Computed values

[r2SCAN+rVV10 shifted to the HSE06 gap] C9H9ClCuN5 (space group P-1): principal refractive index at 589 nm (40° from b) = 1.58, real part of the refractive index at 589 nm with the electric field 24° off the a axis = 1.92, principal index of refraction at λ = 589 nm with vibration direction 43° from c = 2.05
[r2SCAN shifted to the HSE06 gap] TlTaS3 (space group Pnma): na(589 nm) = 3.16, nb(589 nm) = 3.11, refractive index n in the crystallographic c direction at λ = 589 nm = 3.27
[r2SCAN shifted to the HSE06 gap] K2Na3TlO4 (space group Pnnm): na(589 nm) = 1.90, nb(589 nm) = 1.89, refractive index n in the crystallographic c direction at λ = 589 nm = 1.92
[r2SCAN+rVV10 shifted to the HSE06 gap] NaLiPo (space group Pnma): na(589 nm) = 2.82, nb(589 nm) = 2.81, refractive index n in the crystallographic c direction at λ = 589 nm = 2.82
[r2SCAN+rVV10 shifted to the HSE06 gap] Sr4AsSe2Cl (space group I4/mmm): ordinary index no at 589 nm (E ⊥ c) = 2.56, refractive index n in the crystallographic c direction at λ = 589 nm = 2.66
[r2SCAN shifted to the HSE06 gap] Li3SbO4 (space group P2/c): na(589 nm) = 1.79, nb(589 nm) = 1.82, refractive index n for 589 nm light polarised normal to (001) = 1.83
[r2SCAN shifted to the HSE06 gap] Ba3Sc2MoO9 (space group P-3m1): ordinary index no at 589 nm (E ⊥ c) = 2.27, refractive index n in the crystallographic c direction at λ = 589 nm = 2.26
[r2SCAN+rVV10 shifted to the HSE06 gap] Zn4MnTe5 (space group Cm): principal index of refraction at λ = 589 nm with vibration direction 30° from c = 2.95, real part of the refractive index at 589 nm with the electric field 60° off the a axis = 2.97, principal refractive index at 589 nm (10° from b) = 2.97